Y2AgAuS4 in Pm by r2SCAN (remark: doubtful: the cell and its end members may not have kept one structure) → mixing enthalpy with respect to P2/m YAgS$_{2}$ and P2/m YAuS$_{2}$ 2.383 meV per atom